## MnCoAl5(130) surface (Cmcm)
r²SCAN results
surface formation energy: 1.50 J/m²

## La3BiO6(010) surface (C2/c)
r²SCAN results
surface formation energy: 0.39 J/m²

## La6MoO12(14-50) surface (R-3)
r²SCAN results
remark: perhaps lowered by a distortion
surface formation energy: 0.85 J/m²

## Hf4GaN2(130) surface (Cmcm)
PBEsol results
surface formation energy: 1.85 J/m²

## Pd4Pt4Cd(211) surface (I4/mmm)
r²SCAN results
surface formation energy: 1.73 J/m²

## Rh4Pt5(301) surface (I4/mmm)
r²SCAN results
surface formation energy: 1.87 J/m²

## Ti3V(010) surface (Immm)
r²SCAN results
surface formation energy: 1.94 J/m²

## TiMoPd6(001) surface (Pmm2)
r²SCAN results
surface formation energy: 1.77 J/m²

## Ti6Ge5 (Ibam), (010) surface
LDA results
surface formation energy: 1.84 J/m²

## CsPt(30-31) surface (P6_3/mmc)
r²SCAN results
remark: perhaps lowered by a distortion
surface formation energy: 0.34 J/m²

## AuBe8Ge7As16(105) surface (I-4)
r²SCAN results
surface formation energy: 0.89 J/m²

## Li4Mn3OF11 (P1), (01-1) surface
r2SCAN+U results
surface formation energy: 0.39 J/m²

## B27 HfB(001) surface
r²SCAN results
surface formation energy: 2.60 J/m²

## Zr5Sb3S(10-11) surface (P6_3/mcm)
PBEsol results
surface formation energy: 1.32 J/m²

## NaCl-type LuN(100) surface
r²SCAN results
surface formation energy: 1.32 J/m²

## Ba2ZnO3(11-1) surface (C2/c)
r2SCAN+rVV10 results
surface formation energy: 0.90 J/m²

## HfPtGe (Pnma), (210) surface
PBEsol results
surface formation energy: 1.65 J/m²

## CdGaSbS(01-18) surface (R3m)
r²SCAN results
surface formation energy: 0.48 J/m²

## Ca7PbTi8O24(110) surface (I-4m2)
r²SCAN results
surface formation energy: 1.13 J/m²

## Cu2MnTe3(102) surface (Pmmn)
r2SCAN+rVV10 results
surface formation energy: 0.32 J/m²

## MnRuAs(11-21) surface (P-62m)
r²SCAN results
surface formation energy: 1.27 J/m²

## HgZnS2 (R3m), (10-14) surface
r2SCAN+rVV10 results
surface formation energy: 0.52 J/m²

## Ba5Sb2O2(101) surface (Cc)
r²SCAN results
surface formation energy: 0.52 J/m²

## MnGaAl2(111) surface (I4/mmm)
r²SCAN results
surface formation energy: 1.03 J/m²

## Zr2V3Si4(010) surface (Pnma)
r²SCAN results
surface formation energy: 2.12 J/m²

## Ba4ZrN4(101) surface (P-1)
r²SCAN results
surface formation energy: 0.54 J/m²

## TbAl4(105) surface (Imma)
r²SCAN results
surface formation energy: 1.23 J/m²

## Cr2GaN MAX phase(10-13) surface
r²SCAN results
surface formation energy: 1.73 J/m²

## Bi4TeS2(10-11) surface (R-3m)
r2SCAN+D4 results
surface formation energy: 0.42 J/m²

## Zn2GaPN4(110) surface (I-4)
r²SCAN results
surface formation energy: 2.78 J/m²

## Y4HfN5(10-17) surface (R-3m)
r²SCAN results
surface formation energy: 1.50 J/m²

## NaTaN2(100) surface (P2/c)
r²SCAN results
surface formation energy: 1.13 J/m²